When Al1 In1 Sb2 (No. 115) (pressurized to 2 GPa) is calculated with r2SCAN meta-GGA (remark: doubtful), the electron effective mass is 0.14 m_0. We ran TASK on Ag2 C2 N2 O1 S1 (No. 6) and found that its electron effective mass is 0.71 m_0. We ran vdW-DF-C09 on Bi3 O16 Sb1 V4 (No. 3) ((100) biaxial strain, ε = +1.6%) and found that its electron effective mass is 1.43 m_0. We ran r2SCAN meta-GGA on Cd1 K1 Na1 P1 Sb1 Zn1 (No. 156) and found that its electron effective mass is 0.09 m_0. We ran DFT (PBEsol) on Ag3Zn2F7 (I4/mmm) and found that its electron effective mass is 0.39 m_0. When CSe2 (carbon diselenide) (No. 205) is calculated with rev-vdW-DF2, the electron effective mass is 1.78 m_0. When C5H4N2O3Se2 (P-1) (at 2 GPa) is calculated with r2SCAN+D4, the electron effective mass is 1.75 m_0. When stannite Cu2ZnSiS4 (I-42m) is calculated with r2SCAN meta-GGA, the electron effective mass is 0.24 m_0.